* ordered CsMgZn3As1.5P1.5 (C2), C2 order with 73% unlike pairs: TASK calculated E_gap 1.24 eV
* Ca4WSnO8 (P4/mmm), on the lattice of Sr4WSnO8: PBEsol density of states N(E) averaged over approximately EF ± 0.4 eV 0.203 states/eV per atom
* CrNi2 (Pnma): MACE-MPA-0 (machine-learned potential) cell volume per atom 11.1 Å^3/atom
* PdS2Br6 (P-1): r²SCAN+rVV10 (remark: doubtful: two programs disagree under rev-vdW-DF2) lattice constant a 4.307 Å